DFT results

* Sc₂Mn₃Zn₄ (Fmmm): HISS electronic density of states near the Fermi level (within about 0.4 eV) 0.369 states/eV per atom
* Zr₂SiGeO₈ (I4̄m2): PBEsol arithmetic mean of the Voigt and Reuss shear moduli 92.11 GPa, VRH-averaged elastic modulus E 241.4 GPa, elastic stiffness coefficient c11 377.1 GPa, elastic stiffness coefficient c12 76.11 GPa, elastic stiffness coefficient c13 145.6 GPa, elastic stiffness coefficient c33 447.0 GPa
* MgCd3O4 (Pmmm): MS-B86bl E_form -1.26 eV atom⁻¹
* Mg₂Zn₂STe₃ (Pm), neutral zinc vacancy (site 2 of 2), supercell size: 32 atoms: r2SCAN+D3(BJ)-ATM (remark: doubtful: the moment doesn't fit the electron count, so bands are partly filled on this k-mesh) cell spin magnetic moment 1.25 μ_B, max. atomic spin moment m_s 0.205 μ_B